At the B2GP-PLYP-D3(BJ)//ωB97X-D3(BJ) level, the gas-phase ion-pair formation e⁻ + SbMe2Ph → SbMe2⁺ + Ph⁻ + e⁻ (remark: not checked against measurements) shows a thermochemical threshold energy at 0 K of 9.44 eV.
At the PBE0-D3(BJ)//ωB97X-D3(BJ) level, the gas-phase dissociative electron attachment e⁻ + Nb(SiMe3)F4 → Nb(SiMe3)F3⁻ + F (remark: not checked against measurements) shows a thermochemical threshold energy at 0 K of 3.82 eV.
At the ωB97M-V//ωB97X-D3(BJ) level, the gas-phase dissociative ionization e⁻ + TaCl4(hfac) → TaCl3(hfac)⁺ + Cl + 2 e⁻ (hfac: hexafluoroacetylacetonato) (remark: not checked against measurements) shows a thermochemical threshold energy at 0 K of 10.73 eV.
At the CCSD(T)//ωB97X-D3(BJ) level, the gas-phase dissociative electron attachment e⁻ + MoOCl(NEtMe) → MoCl(NEtMe) + O⁻ (remark: not checked against measurements; some of this molecule's thresholds have a large triples correction; a ground state's spin is unsure) shows a thermochemical threshold energy at 0 K of 5.24 eV.
At the CCSD(T)//ωB97X-D3(BJ) level, the gas-phase dissociative ionization e⁻ + Zr(NH2)2(NMe2) → Zr(NH2)2 + NMe2⁺ (rearranged) + 2 e⁻ (remark: not checked against measurements; a ground state's spin is unsure) shows a thermochemical threshold energy at 0 K of 9.85 eV.
According to ωB97M-V//ωB97X-D3(BJ), the gas-phase dissociative ionization e⁻ + AsMe2(NiPr2) → AsMe(NiPr2)⁺ + CH3 + 2 e⁻ (remark: not checked against measurements) has a thermochemical threshold energy at 0 K of 8.72 eV.
According to ωB97M-V//ωB97X-D3(BJ), the gas-phase dissociative electron attachment e⁻ + NiH(dmamp) → Ni(dmamp) + H⁻ (dmamp: 1-dimethylamino-2-methyl-2-propoxo) (remark: not checked against measurements) has a thermochemical threshold energy at 0 K of 2.06 eV.
At the ωB97M-V//ωB97X-D3(BJ) level, the gas-phase dissociative ionization e⁻ + Hf(NHtBu)(OMe)3 → Hf(NHtBu)(OMe)2⁺ (rearranged) + OCH3 + 2 e⁻ (remark: not checked against measurements) shows a thermochemical threshold energy at 0 K of 10.63 eV.
According to ωB97M-V//ωB97X-D3(BJ), the gas-phase dissociative electron attachment e⁻ + SnH3(hmds) → SnH2(hmds)⁻ + H (hmds: bis(trimethylsilyl)amido) (remark: not checked against measurements) has a thermochemical threshold energy at 0 K of 0.81 eV.
At the ωB97M-V//ωB97X-D3(BJ) level, the gas-phase ion-pair formation e⁻ + WCl5(NMe3) → WCl5⁻ + NMe3⁺ + e⁻ (remark: not checked against measurements) shows a thermochemical threshold energy at 0 K of 5.25 eV.
According to ωB97M-V//ωB97X-D3(BJ), the gas-phase dissociative ionization e⁻ + Co(CO)(NO)(NMe3) → Co(NO)(NMe3)⁺ + CO + 2 e⁻ (remark: not checked against measurements; spin-contaminated; a ground state's spin is unsure) has a thermochemical threshold energy at 0 K of 7.06 eV.
According to ωB97M-V//ωB97X-D3(BJ), the gas-phase ion-pair formation e⁻ + BCl2(hfac) → BCl(hfac)⁺ + Cl⁻ + e⁻ (hfac: hexafluoroacetylacetonato) (remark: not checked against measurements) has a thermochemical threshold energy at 0 K of 6.91 eV.